First-principles data

AlH3(N(CH3)3) adsorbed on Al/Ni-terminated NiAl(110) precovered with 3.7 (Cp) per nm², 1.64 nm² surface supercell
functional: rev-vdW-DF2
remark: this method missed its lab check on clean surfaces; the layer rearranges into a higher form than its reference, and a lower one may exist; the clean surface's cell may differ in width
ΔE_ads relative to the clean surface (positive = weaker adsorption): 0.86 eV